Calculated properties

Q: What does AM05 give for Mn4GaC2As in P-6m2 (no spin)?
A: The density of electronic states g(E) within roughly 0.2 eV on either side of the Fermi level is 1.181 states/eV per atom.

Task: estimate the r2SCAN+rVV10 result for WSeTe in P3m1, trigonal.
Answer: theoretical band-gap energy 0.00 eV

Task: estimate the r²SCAN result for Al4Ni3CoMn8 in P-43m, cubic (+1.6% axial strain in the [110] direction) (remark: doubtful: the cells may be in different spin or electronic states, so their differences needn't come from the stated change).
Answer: density of electronic states g(E) within roughly 0.4 eV on either side of the Fermi level 0.690 states/eV per atom, electron spin polarization in an energy window around EF -38.85 % and highest spin magnetic moment among all atomic sites 3.355 μB

Q: What does vdW-DF2 give for InYI in P-3m1, trigonal?
A: The formation energy from the elements is -0.95 eV/atom.